Computed values

Task: estimate the PBEsol on rescaled r²SCAN geometries (VASP) result for Zr_B at the (111) CTB in BAs in F-43m (a rotation twin, charge +1, relative to its site in the bulk on the polar fault's lower-energy side) (remark: not checked against measurements; uncertain by about 0.005 eV from the potential step across the fault).
Answer: relative energy of the site in a hexagonally stacked layer 1.1 Å from the fault centre towards the anion-terminated face 0.229 eV and E_site at d = 1.7 Å from the fault center (cation-face side, cubic layer) -0.037 eV

Task: estimate the RPBE on rescaled PBEsol geometries result for the solute element Mg at the (100)-oriented free surface of Cu in Fm-3m (unreconstructed, with the step along [011], on the vicinal (9 -1 1) surface with terraces 11.4 Å wide, one Mg per 7.6 Å of step, relative to Mg in place of a top-layer Cu atom in the terrace's middle) (remark: not checked against measurements).
Answer: substitutional site energy at a step-edge Cu position 0.07 eV, E_site (solute replacing top-layer Cu at the step foot) 0.17 eV, relative energy of the step-bound adatom configuration (additional Cu atom taken at the bulk energy per atom) 0.18 eV and site energy of the solute adsorbed on the terrace, with a bulk reservoir for the extra copper atom 0.65 eV

Task: estimate the r²SCAN (VASP) result for N-site Ge at the (111) ISF in AlN in F-43m (charge -1, relative to its site in the bulk on the polar fault's lower-energy side) (remark: not checked against measurements; uncertain by about 0.02 eV from the potential step across the fault).
Answer: relative energy of the site in a hexagonally stacked layer 0.3 Å from the fault centre towards the anion-terminated face 0.509 eV, segregation energy in a hexagonally stacked layer 2.2 Å from the fault centre towards the cation face 0.639 eV, E_site (cubic stacking, 2.8 Å from the fault midplane toward the anion face) 0.082 eV, E_site at d = 4.7 Å from the fault center (cation-face side, cubic layer) 0.486 eV and E_site at d = 12.3 Å from the fault center (cation-face side, cubic layer) 0.524 eV

Task: estimate the DFT-PBEsol result for the solute element Ag at the (111)-oriented free surface of Al in Fm-3m (unreconstructed, with the B step (close-packed, with a triangular microfacet), on the vicinal (332) surface with terraces 13.1 Å wide, one Ag per 8.5 Å of step, relative to Ag in place of a top-layer Al atom in the terrace's middle) (remark: not checked against measurements; sensitive to the k-mesh).
Answer: substitutional site energy at a step-edge Al position -0.25 eV, E_site (solute replacing top-layer Al at the step foot) 0.06 eV, relative energy of the step-bound adatom configuration (additional Al atom taken at the bulk energy per atom) 0.02 eV and site energy of the solute adsorbed on the terrace, with a bulk reservoir for the extra aluminum atom 0.79 eV

Q: What does HSE06 on r²SCAN geometries (VASP) give for Sc_B at the (111) CTB in BP in F-43m (a rotation twin, charge 0, relative to its site in the bulk) (remark: not checked against measurements; a lower structure may be missing)?
A: The relative energy of the site in a hexagonally stacked layer 1.0 Å from the fault centre towards the anion-terminated face is 0.074 eV and the E_site at d = 1.6 Å from the fault center (cation-face side, cubic layer) is -0.167 eV.